r2SCAN gives Ba₂IN₂ (C2/c) (keeping the Ba₂N₂Br lattice) a density of states within about 0.2 eV of the Fermi energy of 0.430 states/eV per atom.
r2SCAN gives ZrRu₃C (zirconium ruthenium carbide) (Pm-3m) a density of states within about 0.2 eV of the Fermi energy of 0.282 states/eV per atom, an isotropically averaged Drude plasma energy of 4.176 eV and a product of resistivity and electron mean free path, averaged over directions of 16.50 10⁻¹⁶ Ω m².
BEEF-vdW gives the Ba-Au-Sn compound BaAu₂Sn₂ (P2₁/m) (remark: doubtful) a density of states within about 0.2 eV of the Fermi energy of 0.503 states/eV per atom.
PBEsol predicts that Fe4Ga3 (I4/mmm) (on the lattice of Fe4Al3) has a density of states within about 0.2 eV of the Fermi energy of 0.616 states/eV per atom, a spin polarisation near the Fermi level of -15.56 % and a largest single-site spin moment (m_max) of 2.166 μB.
HSE06 gives the Ta-Pt compound TaPt (P4/nmm) (+3% isotropic strain within the (100) plane) a density of states within about 0.2 eV of the Fermi energy of 0.331 states/eV per atom, a Fermi-surface average of v_F of 7.499 10⁵ m/s, an E_strain of 20.06 meV/atom and a mean in-plane stress σ_∥ (positive = tensile) of 6.515 GPa.
r2SCAN predicts that ordered ScTe₀.₅S₀.₅ (R3m) (+2% isotropic strain within the (11-20) plane) (remark: doubtful: the average over energy may be far from the value at the Fermi level itself, and can even change the other way) has a density of states within about 0.2 eV of the Fermi energy of 0.222 states/eV per atom.
N12 gives Ta₃VC₂ (tantalum vanadium carbide) (Pm) a density of states within about 0.2 eV of the Fermi energy of 0.336 states/eV per atom.
r2SCAN gives beta-Sn (+1% [100] uniaxial strain) a density of states within about 0.2 eV of the Fermi energy of 0.445 states/eV per atom, a Fermi-surface average of v_F of 13.20 10⁵ m/s, an E_strain of 0.428 meV/atom and an axial stress under uniaxial loading (tensile positive) of 0.525 GPa.
HSE06 gives the Ti-Ni-Al compound TiNi₂Al (P6₃/mmc) a density of states within about 0.2 eV of the Fermi energy of 0.529 states/eV per atom.
PBEsol gives CoIrSi₄Ta₂Zr₂ (C222) a density of states within about 0.2 eV of the Fermi energy of 0.867 states/eV per atom, a spin polarisation near the Fermi level of -9.36 % and a largest single-site spin moment (m_max) of 0.722 μB.
r2SCAN predicts that the Pt-Ag compound PtAg₃ (Pm-3m) (-1% [001] uniaxial strain) has a density of states within about 0.2 eV of the Fermi energy of 0.289 states/eV per atom, a Fermi-surface average of v_F of 9.837 10⁵ m/s, an E_strain of 0.416 meV/atom and an axial stress under uniaxial loading (tensile positive) of -0.732 GPa.
PBEsol predicts that the Ta-Cr compound Ta₃Cr₂ (I4/mmm) has a density of states within about 0.2 eV of the Fermi energy of 1.124 states/eV per atom, a G_VRH of 53.91 GPa, an E_VRH of 149.9 GPa, an elastic stiffness c11 of 361.7 GPa, an elastic stiffness c12 of 156.3 GPa and an elastic stiffness c13 of 165.1 GPa.
HSE06 predicts that the Nb-W-Mo compound NbW₄Mo (C2/m) (under 4 GPa pressure) has a density of states within about 0.2 eV of the Fermi energy of 0.299 states/eV per atom.
BLYP gives ordered NbAs₀.₅P₀.₅ (Imm2) a density of states within about 0.2 eV of the Fermi energy of 0.229 states/eV per atom and a Fermi-surface average of v_F of 2.866 10⁵ m/s.
TM gives Ag₃Al₂AuLa₂Mg₂ (C2) a density of states within about 0.2 eV of the Fermi energy of 0.750 states/eV per atom.
optB88-vdW predicts that C₂Ge₂Pb₃Sn (Pmm2) (-1.6% isotropic strain within the (001) plane) has a density of states within about 0.2 eV of the Fermi energy of 0.288 states/eV per atom.